Within optB86b-vdW, GeLiLuPt (#216) is found to have a G_Hill of 42.92 GPa, a Young's modulus (Voigt–Reuss–Hill average) of 113.5 GPa, an elastic tensor component C11 of 138.5 GPa, an elastic tensor component C12 of 89.87 GPa, an elastic tensor component C44 of 62.77 GPa and a Poisson's ratio (Voigt–Reuss–Hill average) of 0.322.

CsH3Cd2S2O10 (C2/m) (on the lattice of CsH3Cu2S2O10) was studied in r2SCAN, where its G_Hill equals 18.98 GPa, its Young's modulus (Voigt–Reuss–Hill average) equals 48.90 GPa, its Poisson's ratio (Voigt–Reuss–Hill average) equals 0.288, its polycrystalline longitudinal sound velocity equals 3.851 km s⁻¹ and its polycrystalline transverse sound velocity equals 2.101 km s⁻¹.